Simulation summary

Within r2SCAN on r2SCAN+rVV10 geometries, a surface Hf atom (bonded to 4 O, and to O of the adsorbate; 0.9 Å below the adsorbate-free surface's top heavy atom) beside reacted HCOOH (split into CHO2 (on Hf) and H (on O)) on bare (001) surface of monoclinic HfO2 (θ = 0.95 nm⁻²) (remark: the surface is metastable, as it has a lower form; other products may be lower) is found to have a Hf Bader charge (ground state) of 2.57 e and a Bader atomic charge q(Hf) in the core-hole final state, hole charge counted of 2.72 e.